First-principles data

Formula  Symmetry  System  Functional  Remark  Result
MgRu2Sn2  P4/mbm  neutral Sn self-interstitial, 30-atom cell  DFT (PBEsol)  -  density of electronic states g(E) within roughly 0.4 eV on either side of the Fermi level 0.469 states/eV per atom
La2Pd3AuAs4  P-4m2  neutral La vacancy, 30-atom cell  optPBE-vdW  -  density of electronic states g(E) within roughly 0.4 eV on either side of the Fermi level 0.411 states/eV per atom
strontium pyrotantalate(110) surface  C2/m  16.7 Å film  r²SCAN+D3(BJ)  -  electron affinity (EA) 1.75 eV
Hf6Sn2Ge  -  (10-10)-oriented slab, about 13 Å thick (on the ordered crystal's own axes)  DFT (PBEsol)  -  E_vac − EF 4.07 eV
Cu3SbTe4(100) surface  I-42m  9.0 Å film  DFT (PBEsol)  doubtful: the average over energy may be far from the value at the Fermi level itself, and can even change the other way  density of electronic states g(E) within roughly 0.2 eV on either side of the Fermi level 0.667 states/eV per atom
MnAu3(0001) surface  P6_3/mmc  9.4 Å film  HSE06 hybrid DFT  not the ground state  computed energy gap 0.00 eV
TaPd2(010) surface  Immm  9.6 Å film  rev-vdW-DF2  -  density of electronic states g(E) within roughly 0.2 eV on either side of the Fermi level 0.798 states/eV per atom
Y2S2Te  Immm  -  DFT (PBEsol)  -  K0 50 GPa